Within DFT (PBEsol), antiperovskite ZnCNi3 is found to have a volume of 10 A^3/atom.

Ga2AlAs3 (Cm) was studied in GFN1-xTB (tight binding), where its volume equals 23 A^3/atom.